Simulation summary

PBEsol ΔSCF on r2SCAN+rVV10 geometries gives a surface Pt atom (bonded to 9 Pt, and to Ti of the adsorbate; 0.1 Å above the adsorbate-free surface's top heavy atom) beside the adsorbed product of the step TiCl4 → TiCl3* + Cl* on pristine platinum (111) substrate (adsorbed at a surface density of 0.94 × 10¹⁴ per cm²) (remark: its lab check passed, but had no case like this; the program warned about the relaxation's electronic state; the product may have lower forms) a core-level Pt 4f7/2 binding energy (from the Fermi level, calibrated to one measured line) of 71.50 eV and a core-level Pt 4f7/2 binding-energy shift (relative to the substrate's own line) of 0.44 eV. r2SCAN ΔSCF on r2SCAN+rVV10 geometries predicts that a Pt atom (bonded to 4 C, and to 4 W of the surface) of intact adsorbed Pt(MeCp)Me3 on pristine tungsten (110) substrate (adsorbed at a surface density of 0.88 × 10¹⁴ per cm²) (remark: its lab check passed, but had no case like this; partly dissociated, with a bond stretched by over 18%; its calibration, in a metal, may not carry over; at best metastable, as a reacted form is lower; less sure for a transition metal in a compound) has a core-level Pt 4f7/2 binding energy (from the Fermi level, calibrated to one measured line) of 73.08 eV.